DFT results

formula	case	theory	remark	result
InAlP2:Zn (P-4m2, 12.5% of Al sites, [Zn] = 1.4×10²¹ cm⁻³)	ordered alloy phase, periodic dopants in the neutral charge state, undoped r2SCAN lattice vectors, spin-orbit effects omitted	HSE06 on r2SCAN geometries	not checked against measurements	dopant scattering strength for holes 0.21 eV from the band edge at scattering vector 0.78 Å⁻¹, as rms matrix element times cell volume 58 eV Å³
Fd-3m diamond containing 1.4×10²¹ cm⁻³ of substitutional B (0.781% of all C sites)	neutral dopants in a periodic supercell, undoped r2SCAN lattice parameters, without SOC	HSE06 on r2SCAN geometries	not checked against measurements	dopant scattering strength for holes 0.51 eV from the band edge at scattering vector 0.76 Å⁻¹, as rms matrix element times cell volume 22 eV Å³